Task: estimate the TASK result for an O vacancy near the interface of amorphous ZrO2 on amorphous Al2O3 (0.1 Å into the amorphous Al2O3 from interface 1) (remark: one site in one model; the same calculation in HSE06 missed its lab check).
Answer: transition level above valence band of amorphous ZrO2 (-1/-2) 4.60 eV